formula; system; functional; remark; electronic energy of the singlet relative to the triplet [eV]
gaseous Ru(MeCp)⁻; triplet, anion of: (methylcyclopentadienyl)ruthenium; ωB97M-V//ωB97X-D3(BJ); "the singlet is spin-contaminated, so the true gap is probably about twice this; a ground state's spin is unsure"; 0.17
gaseous Mo(NH2)3⁺; triplet, cation of: triamidomolybdenum; ωB97M-V//ωB97X-D3(BJ); the singlet is spin-contaminated, so the true gap is probably about twice this; 0.30
gaseous Si(NMe2)⁻; triplet, anion of: (dimethylamido)silicon; B2GP-PLYP-D3(BJ)//ωB97X-D3(BJ); "the singlet is spin-contaminated, so the true gap may differ much; a ground state's spin is unsure"; 0.09
gaseous Ru(PH3); name: (phosphine)ruthenium; r2SCAN-D4//ωB97X-D3(BJ); "the singlet is spin-contaminated, so the true gap is probably about twice this; a species has a lower, rearranged form"; 0.10
gaseous TiCl(OEt); name: chloro(ethoxo)titanium; r2SCAN-D4//ωB97X-D3(BJ); the singlet is spin-contaminated, so the true gap is probably about twice this; 0.44
gaseous CoH(CO)2; name: dicarbonylhydridocobalt; PBE0-D3(BJ)//ωB97X-D3(BJ); the singlet is spin-contaminated, so the true gap may differ much; 0.41
gaseous Rh(NH2)2⁻; triplet, anion of: diamidorhodium; ωB97M-V//ωB97X-D3(BJ); "the singlet is spin-contaminated, so the true gap may differ much; a ground state's spin is unsure"; 0.05
gaseous Ni(EtCp)H; name: (ethylcyclopentadienyl)hydridonickel; r2SCAN-D4//ωB97X-D3(BJ); the singlet is spin-contaminated, so the true gap is probably about twice this; 0.31
gaseous PbBr⁻; triplet, anion of: lead monobromide; PBE0-D3(BJ)//ωB97X-D3(BJ); the singlet is spin-contaminated, so the true gap is probably about twice this; 0.24
gaseous Zr(OH)⁻; triplet, anion of: hydroxozirconium; B2GP-PLYP-D3(BJ)//ωB97X-D3(BJ); "the singlet is spin-contaminated, so the true gap is probably about twice this; spin-contaminated"; 0.22
gaseous RuF5⁺; triplet, cation of: ruthenium pentafluoride; r2SCAN-D4//ωB97X-D3(BJ); the singlet is spin-contaminated, so the true gap is probably about twice this; 0.32
gaseous TaCl2Br2⁻; triplet, anion of: dibromodichlorotantalum; r2SCAN-D4//ωB97X-D3(BJ); the singlet is spin-contaminated, so the true gap is probably about twice this; 0.30
gaseous AuCl2⁺; triplet, cation of: gold dichloride; r2SCAN-D4//ωB97X-D3(BJ); "the singlet is spin-contaminated, so the true gap is probably about twice this; a ground state's spin is unsure"; 0.23
gaseous Zr(NEt2)⁻; triplet, anion of: (diethylamido)zirconium; B2GP-PLYP-D3(BJ)//ωB97X-D3(BJ); "the singlet is spin-contaminated, so the true gap is probably about twice this; spin-contaminated; an electronic state is unsure"; 0.23
gaseous BMe(PH3); name: methyl(phosphine)boron; ωB97M-V//ωB97X-D3(BJ); a ground state's spin is unsure; 0.00
gaseous Mo(NtBu)(OH)⁺; triplet, cation of: (tert-butylimido)(hydroxo)molybdenum; r2SCAN-D4//ωB97X-D3(BJ); the singlet is spin-contaminated, so the true gap is probably about twice this; 0.27
gaseous TaCl(NH2)⁻; triplet, anion of: amidochlorotantalum; B2GP-PLYP-D3(BJ)//ωB97X-D3(BJ); "the singlet is spin-contaminated, so the true gap is probably about twice this; a ground state's spin is unsure"; 0.20
gaseous Co(O)H2⁻; triplet, anion of: dihydridooxocobalt; PBE0-D3(BJ)//ωB97X-D3(BJ); "the singlet is spin-contaminated, so the true gap is probably about twice this; a ground state's spin is unsure"; 0.45
gaseous Sb(NMe2); name: (dimethylamido)antimony; ωB97M-V//ωB97X-D3(BJ); "the singlet is spin-contaminated, so the true gap may differ much; a ground state's spin is unsure"; 0.07
gaseous NiCl2(PH3); name: dichloro(phosphine)nickel; B2GP-PLYP-D3(BJ)//ωB97X-D3(BJ); the singlet is spin-contaminated, so the true gap may differ much; 0.41
gaseous RhBr(CO); name: bromo(carbonyl)rhodium; r2SCAN-D4//ωB97X-D3(BJ); the singlet is spin-contaminated, so the true gap may differ much; 0.24
gaseous CoCl(CO)2; name: dicarbonylchlorocobalt; PBE0-D3(BJ)//ωB97X-D3(BJ); the singlet is spin-contaminated, so the true gap is probably about twice this; 0.52
gaseous IrCp(PF3); name: (cyclopentadienyl)(trifluorophosphine)iridium; B2GP-PLYP-D3(BJ)//ωB97X-D3(BJ); "the singlet is spin-contaminated, so the true gap may differ much; a ground state's spin is unsure"; 0.06
gaseous NbS⁻; triplet, anion of: niobium monosulfide; r2SCAN-D4//ωB97X-D3(BJ); "the singlet is spin-contaminated, so the true gap is probably about twice this; a ground state's spin is unsure"; 0.25
gaseous Ni(EtCp)⁻; triplet, anion of: (ethylcyclopentadienyl)nickel; r2SCAN-D4//ωB97X-D3(BJ); "the singlet is spin-contaminated, so the true gap is probably about twice this; a ground state's spin is unsure"; 0.17
gaseous CoCp(CO)(NH3); name: ammine(carbonyl)(cyclopentadienyl)cobalt; B2GP-PLYP-D3(BJ)//ωB97X-D3(BJ); "a ground state's spin is unsure; spin-contaminated"; -1.28
gaseous MoOCl(OiPr); name: chloro(isopropoxo)oxomolybdenum; ωB97M-V//ωB97X-D3(BJ); the singlet is spin-contaminated, so the true gap may differ much; 0.19
gaseous RhCp(thf); name: (cyclopentadienyl)(tetrahydrofuran)rhodium; r2SCAN-D4//ωB97X-D3(BJ); the singlet is spin-contaminated, so the true gap is probably about twice this; 0.25
gaseous Ni(NMe2)2; name: bis(dimethylamido)nickel; r2SCAN-D4//ωB97X-D3(BJ); "the singlet is spin-contaminated, so the true gap may differ much; a ground state's spin is unsure"; -0.10
gaseous NHBr⁻; triplet, in loosely held pieces, anion of: bromohydridonitrogen; B2GP-PLYP-D3(BJ)//ωB97X-D3(BJ); -; 0.23
gaseous GeN⁺; triplet, cation of: germanium mononitride; PBE0-D3(BJ)//ωB97X-D3(BJ); the singlet is spin-contaminated, so the true gap is probably about twice this; 0.49
gaseous Ni(OH)(Me-amd); name: (N,N'-dimethylacetamidinato)(hydroxo)nickel; ωB97M-V//ωB97X-D3(BJ); the singlet is spin-contaminated, so the true gap may differ much; 0.40